crystal & case & functional & Bader charge of W (ground state) [e] & Bader charge of W (with the core hole, counting its charge) [e] \\
\hline
bare W(110) & surface W atom (bonded to 10 W, and to Hf of the adsorbate; 0.1 Å below the adsorbate-free surface's top heavy atom) beside intact adsorbed HfF4, coverage 0.88 per nm² & r2SCAN on r2SCAN+rVV10 geometries & -0.33 & -0.95 \\